Calculations on Ta(OEt)5 adsorbed on bare Cu(111) (adsorbed as the whole molecule, 0.67 per square nanometre) with r²SCAN+rVV10 yield a shortest bond from adsorbate Ta to surface Cu of 2.94 angstrom, a shortest bond from adsorbate O to surface Cu of 2.04 angstrom, a largest Ta-O bond length change upon adsorption of 0.119 angstrom, a largest C-O bond length change upon adsorption of 0.029 angstrom and a largest C-H bond length change upon adsorption of 0.012 angstrom.